Formula; Symmetry; Case; Theory; Remark; Result
Al2AsSb; Cm, #8; -; mBJ; -; average electron effective mass 0.17 m0
AlFe3Mo3Ge; Pm, #6; -; PBE; -; "a 5.364 Å; b-axis length 4.408 Å; length of lattice vector c 5.418 Å; crystallographic density D_x 8.259 g/cm^3; average distance from each atom to its closest neighbor 2.594 Å; cell angle beta (conventional cell) 119.4 degrees"
CdHgSTe; R3m, #160; -; LDA; -; mean atomic volume 29 Å^3/atom
Ge2SSe; -; sheet, +2% biaxial strain in its plane; PBE; doubtful; ionization energy 4.7 eV